Computed values

Q: What does DFT-LDA give for MgP2TiTe6 (C2) (remark: not the ground state; doubtful: it includes the strain energy of another functional's geometry)?
A: The formation enthalpy is -0.24 eV atom⁻¹.

Q: What does r²SCAN+rVV10 give for HfZrTiO6 (P3m1) (remark: doubtful: it includes the strain energy of another functional's geometry)?
A: The formation enthalpy is -3.61 eV atom⁻¹.

Q: What does PET-OMat-S (machine-learned potential) give for HfTa3Si4 (Pm)?
A: The formation enthalpy is -0.53 eV atom⁻¹.

Q: What does r²SCAN give for MgHgSeTe (Pmm2)?
A: The formation enthalpy is -0.71 eV atom⁻¹.

Q: What does GGA-PBEsol give for In3AlAs4 (R3m)?
A: The formation enthalpy is -0.24 eV atom⁻¹.

Q: What does GGA-PBEsol give for Fe4GeSi3 (R3) (remark: doubtful: it includes the strain energy of another functional's geometry)?
A: The formation enthalpy is -0.48 eV atom⁻¹.

Q: What does PBE+D3(BJ) give for Ga8P3NAs4 (R3m) (remark: doubtful: it includes the strain energy of another functional's geometry)?
A: The formation enthalpy is -0.24 eV atom⁻¹.

Q: What does MACE-MPA-0 (machine-learned potential) give for BiScO3 (I4/mcm)?
A: The formation enthalpy is -2.39 eV atom⁻¹.

Task: estimate the GGA-PBE result for ZrMoC2 (R-3m).
Answer: formation enthalpy -0.49 eV atom⁻¹

Task: estimate the DFT-LDA result for NaLaTi2S6 (Amm2) (remark: doubtful: it includes the strain energy of another functional's geometry).
Answer: formation enthalpy -1.51 eV atom⁻¹

Task: estimate the PET-OMat-S (machine-learned potential) result for Ag6S2HCl (C2).
Answer: formation enthalpy -0.10 eV atom⁻¹

Q: What does GGA-PBEsol give for Cr3NiSb4 (P-3m1)?
A: The formation enthalpy is 0.05 eV atom⁻¹.

Q: What does DFT-LDA give for ZrTiS2Se2 (P3m1)?
A: The formation enthalpy is -1.48 eV atom⁻¹.

Q: What does PET-OMat-S (machine-learned potential) give for GeSc3SbSe7 (P3m1) (remark: doubtful: it includes the strain energy of another functional's geometry)?
A: The formation enthalpy is -1.11 eV atom⁻¹.

Q: What does GGA-PBE give for Ni3Cu3Sb2 (Pmm2) (remark: doubtful: it includes the strain energy of another functional's geometry)?
A: The formation enthalpy is 0.01 eV atom⁻¹.

Task: estimate the RPBE result for In2GaP3 (P3m1) (remark: doubtful: it includes the strain energy of another functional's geometry).
Answer: formation enthalpy -0.26 eV atom⁻¹